Computed values

PBEsol predicts that BaFe₂PbO₆ (space group P4/mmm, no. 123) has a density of states N(E) averaged over approximately EF ± 0.2 eV of 0.243 states/eV per atom, a spin polarisation near the Fermi level of -13.00 % and a maximum site-projected spin moment of 2.824 μ_B.
PW91 predicts that ordered Ti₀.₅Zr₀.₅O₂ (space group Cmmm, no. 65) (remark: doubtful) has an average electron effective mass of 0.94 m0.
PBEsol gives CsCdI₂Br (space group Pmmm, no. 47) a unit-cell parameter a of 4.335 Å, a b-axis lattice constant of 5.461 Å, a lattice parameter c of 7.957 Å, a density of 5.104 g/cm³, a mean distance to the closest neighbouring atom of 3.083 Å and a shortest Cs–neighbor distance in the first coordination shell of 3.978 Å.
PBEsol gives Sr2GaBiO6 (space group Fm-3m) an atomic volume of 13.1 Å³/atom.
PBE gives TiNb3Co4 (space group P4/mmm) (-1% biaxial strain in the (001) plane) a net magnetization of 0.77 μ_B/atom.
In experiments on BiFeO3 (R3c), the density is 8.4 g/cm³. PBEsol predicts that bismuth iron oxide (space group R3m, no. 160) has a unit-cell parameter a of 5.439 Å, a lattice parameter c of 6.898 Å, a density of 8.819 g/cm³ and a mean distance to the closest neighbouring atom of 1.989 Å.
MACE-MPA-0+D3(BJ) (machine-learned potential) gives Sr₃ZrTi₂O₉ (space group Cmmm, no. 65) (-0.75% biaxial strain in the (001) plane) an E_strained − E_unstrained of 1.715 meV atom⁻¹ and an avg. in-plane stress (+ = tension) of -2.899 GPa.
LDA predicts that Sr₂MnCoO₆ (space group P4/mmm, no. 123) (-0.8% biaxial strain in the (100) plane) has a lattice parameter c of 7.492 Å, a density of 6.188 g/cm³, a mean distance to the closest neighbouring atom of 2.004 Å, a shortest Mn–neighbor distance in the first coordination shell of 1.843 Å, a maximum first-shell Mn–neighbour separation r_max of 1.872 Å and an out-of-plane strain normal to (100) of 0.763 %.
PBEsol gives ordered Ge₁.₅Si₁.₅N₄ (space group C2, no. 5) (-4.5% uniaxial strain along [001]) an atomic volume of 10.4 Å³/atom.
PBE gives Fe₂PtPd (space group Pmm2, no. 25) (no spin) a calculated band gap of 0.00 eV.
MS2 predicts that Mn6MgInC2 (space group Fm-3m) (spins alternating (111) planes) (remark: doubtful: the cell isn't fully relaxed) has a density of states N(E) averaged over approximately EF ± 0.2 eV of 0.742 states/eV per atom, a spin polarisation near the Fermi level of 1.58 %, a maximum site-projected spin moment of 2.122 μ_B and an energy difference ΔE with respect to the ferromagnetically initialised state of -1.38 meV per Mn atom.
SevenNet-l3i5 (machine-learned potential) gives Sr3AlNbO7 (space group I4mm) a lowest ω_opt(Γ) (< 0 if imaginary) of 71.52 cm-1.
PBE+rVV10L gives ordered W₀.₅Mo₀.₅ (space group Cmmm, no. 65) (remark: doubtful: it includes the strain energy of another functional's geometry) a total energy with respect to the P4/mmm structure of 3.00 meV atom⁻¹.
r2SCAN gives PbFCl-type lanthanum oxide iodide (space group P4/nmm, no. 129) a bulk modulus K of 23 GPa.
PBEsol predicts that Sc₄AlBN₆ (space group P3m1, no. 156) has a calculated band gap of 1.61 eV.
r2SCAN predicts that AgTlSe₂ (space group I4̄m2, no. 119) has a density of 7.728 g/cm³, a mean distance to the closest neighbouring atom of 2.746 Å, a unit-cell parameter a of 3.636 Å, a lattice parameter c of 15.29 Å and a mean distance d_avg of the 2 nearest atoms from the Se site of 2.577 Å.